Computed values

| formula | symmetry | case | theory | remark | result | experiment |
|---|---|---|---|---|---|---|
| AlB3N4 | No. 115 | -0.75% biaxial strain in the (100) plane | DFT-PBEsol | - | c lattice constant 7.718 Å; crystal density 3.514 g/cm3; mean distance to the closest neighbouring atom 1.615 Å; d_min(Al–first shell) 1.811 Å; maximum distance from Al to its first-shell neighbors 1.816 Å; (100) out-of-plane strain 0.224 % | - |
| tetragonal TiPbO3 | No. 99 | +2.4% biaxial strain in the (001) plane | DFT-PBEsol | doubtful | c lattice constant 4.031 Å; crystal density 7.984 g/cm3; maximum distance from Pb to its first-shell neighbors 2.826 Å; (001) out-of-plane strain -5.341 % | unstrained TiPbO3 (P4mm): density 7.9 g/cm³ (single crystal); unstrained TiPbO3 (tetragonal perovskite, P4mm): a = 3.902, c = 4.156 Å (single crystal, 298 K, neutron diffraction) |
| hexagonal close-packed Re | - | +3% biaxial strain in the (10-10) plane | DFT-PBEsol | - | c lattice constant 4.576 Å; crystal density 20.48 g/cm3; mean distance to the closest neighbouring atom 2.726 Å; d_min(Re–first shell) 2.726 Å; maximum distance from Re to its first-shell neighbors 2.833 Å; (10-10) out-of-plane strain -2.218 % | unstrained Re (P63/mmc): density 21.02 g/cm³ (given as specific gravity); unstrained Re (hexagonal, P63/mmc): a = 2.76, c = 4.46 Å |
| 211 MAX phase AlNb2C | - | -4.5% biaxial strain in the (10-10) plane | DFT-PBEsol | - | c lattice constant 13.22 Å; crystal density 6.903 g/cm3; mean distance to the closest neighbouring atom 2.282 Å; d_min(Nb–first shell) 2.129 Å; maximum distance from Nb to its first-shell neighbors 2.190 Å; (10-10) out-of-plane strain 3.559 % | unstrained AlNb2C (P63/mmc): a = 3.107, c = 13.888 Å (polycrystal, aluminium-poor samples), density 6.5 g/cm³ |